r2SCAN+rVV10 predicts that the (100) face of MnSnI4 (C2/m) has a surface energy of 0.10 J/m^2.
r2SCAN+rVV10 gives the (20-21) surface of NiAs-type CoSb (P63/mmc) (another cut) a surface energy of 1.58 J/m^2.
r2SCAN+rVV10 predicts that the (21-30) face of Y4InN3 (P6_3/mmc) has a surface energy of 1.66 J/m^2.
r2SCAN+rVV10 gives the (20-1) face of SmSb3Se6 (P2_1/m) (remark: may be polar) a surface energy of 0.40 J/m^2.
r2SCAN+rVV10 predicts that the (310) face of Ca4Zr3TiO12 (I4mm) (remark: perhaps lowered by a distortion) has a surface energy of 1.35 J/m^2.
r²SCAN gives the (210) surface of Nb3W (Fm-3m) a surface energy of 2.75 J/m^2.
r²SCAN predicts that the (130) surface of Ca2Ta2O7 (Imma) (remark: perhaps lowered by a distortion) has a surface energy of 1.34 J/m^2.
r²SCAN predicts that the (001) face of LiZn2AlSe4 (I-42m) has a surface energy of 0.55 J/m^2.
r²SCAN gives the (012) face of Co2NiGe2 (Pmma) a surface energy of 1.74 J/m^2.
GGA-PBEsol predicts that the (001) face of ThCr2Si2-type SmCo2Si2 (NSP calculation) has a surface energy of 1.81 J/m^2.
r²SCAN predicts that the (110) surface of C15 HfFe2 (Fd-3m) has a surface energy of 2.71 J/m^2.
r2SCAN+rVV10 predicts that the (0001) surface of shandite Rh3Sn2S2 (R-3m) has a surface energy of 0.78 J/m^2.